Computed values

We ran DFT-r2SCAN on Cs2P4O11 [P1, triclinic] and found that its crystal density is 3.02 g/cm^3 and its atomization energy per atom is 5.04 eV atom⁻¹.
When Sr6ThO8 [Fm-3m, cubic] is calculated with DFT-r2SCAN, the crystal density is 5.30 g/cm^3 and the atomization energy per atom is 5.78 eV atom⁻¹.
We ran DFT-r2SCAN on TiMoB8 [Pmmm, orthorhombic] and found that its crystal density is 4.50 g/cm^3, its E_hull (compound itself excluded from the hull) is 274 meV per atom, its atomization energy per atom is 6.18 eV atom⁻¹ and its total DOS at the Fermi energy is 0.21 per eV per atom.
When Na3MgNbO5 [C2/c] is calculated with DFT-r2SCAN, the crystal density is 3.92 g/cm^3, the E_hull (compound itself excluded from the hull) is 27 meV per atom and the atomization energy per atom is 5.08 eV atom⁻¹.
When cobalt pentlandite (Co9S8) is calculated with DFT-PBE, the crystal density is 5.57 g/cm^3, the E_hull (compound itself excluded from the hull) is -85 meV per atom, the atomization energy per atom is 4.58 eV atom⁻¹ and the total DOS at the Fermi energy is 0.31 per eV per atom. Experimentally, it has a density of 5.34 g/cm³ (pentlandite, X-ray cell) and a cohesive energy of 4.23 eV per atom.
When BaCdS2 [P3m1, trigonal] is calculated with DFT-r2SCAN, the crystal density is 4.37 g/cm^3, the E_hull (compound itself excluded from the hull) is 163 meV per atom and the atomization energy per atom is 3.73 eV atom⁻¹.
When BiCuOTe [P4/nmm, tetragonal] is calculated with DFT-r2SCAN, the crystal density is 8.84 g/cm^3, the E_hull (compound itself excluded from the hull) is 19 meV per atom and the atomization energy per atom is 3.42 eV atom⁻¹.
When Ni2MnO4 [C2/m, monoclinic] is calculated with r²SCAN+U, the crystal density is 5.66 g/cm^3.